DFT results

Ir2BeSi (P4/mmm) was studied in r²SCAN, where its shear modulus of elasticity equals 108 GPa and its Young's modulus E equals 288 GPa. Zn2Al3Sb3Te2 (Cmc21) was studied in r²SCAN+rVV10, where its shear modulus of elasticity equals 28 GPa and its Young's modulus E equals 73 GPa. Cr2MnC2 (Pnma) was studied in r²SCAN, where its shear modulus of elasticity equals 150 GPa and its Young's modulus E equals 368 GPa. Pb8Tb18I18Cl (P-3m1) was studied in r²SCAN+rVV10, where its shear modulus of elasticity equals 13 GPa and its Young's modulus E equals 34 GPa. Within r²SCAN+rVV10, Pt3Rh6Se16 (P2/m) is found to have a shear modulus of elasticity of 17 GPa and a Young's modulus E of 47 GPa. Within r²SCAN+rVV10, Be4TeSe3 (P3m1) is found to have a shear modulus of elasticity of 52 GPa and a Young's modulus E of 126 GPa. Within r²SCAN, NdPt3Be2 (P6/mmm) is found to have a shear modulus of elasticity of 94 GPa and a Young's modulus E of 239 GPa. GeSi8C9 (P63cm) was studied in r²SCAN+rVV10, where its shear modulus of elasticity equals 198 GPa and its Young's modulus E equals 459 GPa. Sc15Ru8OsPt7Si (Cm) was studied in GGA-PBEsol, where its shear modulus of elasticity equals 73 GPa and its Young's modulus E equals 190 GPa. α-Zr5Si4 was studied in r²SCAN, where its shear modulus of elasticity equals 89 GPa and its Young's modulus E equals 221 GPa. InAlSe2 (C2/c) was studied in r²SCAN+rVV10, where its shear modulus of elasticity equals 7 GPa and its Young's modulus E equals 19 GPa. Within r²SCAN, Ca2PdO3 (Immm) is found to have a shear modulus of elasticity of 66 GPa and a Young's modulus E of 169 GPa. Within r²SCAN+rVV10, skutterudite Sn3Ir2Se3 (R-3) is found to have a shear modulus of elasticity of 62 GPa and a Young's modulus E of 156 GPa. Within r²SCAN, LaHoSiO4Te (Pbcm) is found to have a shear modulus of elasticity of 52 GPa and a Young's modulus E of 136 GPa. Within r²SCAN, Pd25Ge9 (P-3) is found to have a shear modulus of elasticity of 37 GPa and a Young's modulus E of 102 GPa. YRhAsO (P4/nmm) was studied in GGA-PBEsol, where its shear modulus of elasticity equals 53 GPa and its Young's modulus E equals 139 GPa. tellurium(IV) oxide (P3221) was studied in r²SCAN+rVV10, where its shear modulus of elasticity equals 25 GPa and its Young's modulus E equals 61 GPa. In the lab, TeO2 (P41212) shows a Young's modulus of 45 GPa. In the lab, TeO2 (amorphous) shows a shear modulus of 20.6 GPa (298 K, ultrasonic). Within r²SCAN, Sc4Hf3ZrFe16 (P-43m) is found to have a shear modulus of elasticity of 84 GPa and a Young's modulus E of 209 GPa. Within r²SCAN, LiAl2SiB3O10 (P-1) is found to have a shear modulus of elasticity of 145 GPa and a Young's modulus E of 344 GPa. Within r²SCAN+rVV10, SrBiO2Cl (Cmcm) is found to have a shear modulus of elasticity of 23 GPa and a Young's modulus E of 59 GPa. Within r²SCAN, Ru4Zn2Si3 (I4/mmm) is found to have a shear modulus of elasticity of 92 GPa and a Young's modulus E of 241 GPa. Zn3BeSe4 (P-4m2) was studied in r²SCAN+rVV10, where its shear modulus of elasticity equals 34 GPa and its Young's modulus E equals 89 GPa. Within r²SCAN, W5Re2C7 (C2) is found to have a shear modulus of elasticity of 308 GPa and a Young's modulus E of 740 GPa. K(HNO3)2(NO3) (P1) was studied in r²SCAN+D3, where its shear modulus of elasticity equals 6 GPa and its Young's modulus E equals 17 GPa. Within r²SCAN, Zr2Ni3Pd3 (P3m1) is found to have a shear modulus of elasticity of 84 GPa and a Young's modulus E of 219 GPa. Within r²SCAN+rVV10, SrPbF4 (P4/mmm) is found to have a shear modulus of elasticity of 30 GPa and a Young's modulus E of 79 GPa. Au5Zn (Cmmm) was studied in r²SCAN, where its shear modulus of elasticity equals 18 GPa and its Young's modulus E equals 53 GPa. MoFe3B4 (Pmmn) was studied in r²SCAN, where its shear modulus of elasticity equals 173 GPa and its Young's modulus E equals 420 GPa. CoVO4 (Cmcm) was studied in r²SCAN, where its shear modulus of elasticity equals 73 GPa and its Young's modulus E equals 182 GPa. Within r²SCAN, Ba4Mo3O10 (I4/mmm) is found to have a shear modulus of elasticity of 72 GPa and a Young's modulus E of 186 GPa. Within r²SCAN, CaMg2Pt (Pnma) is found to have a shear modulus of elasticity of 26 GPa and a Young's modulus E of 67 GPa. Pb7GdTh7CmCl48 (P3) was studied in r²SCAN+rVV10, where its shear modulus of elasticity equals 8 GPa and its Young's modulus E equals 22 GPa.